Computed values

Compound; Symmetry; Theory; K0 [GPa]
HfTa2Ge2; P4/mbm; DFT (r2SCAN); 184
TiSiGe; Pm; DFT (PBEsol); 130